Q: What does WC give for La2Pt2Ga3Ge3 (#5) (remark: doubtful: it includes the strain energy of another functional's geometry)?
A: The mixing energy relative to LaPtGa3 and LaPtGe3 in the I4mm structure is -25.46 meV atom⁻¹.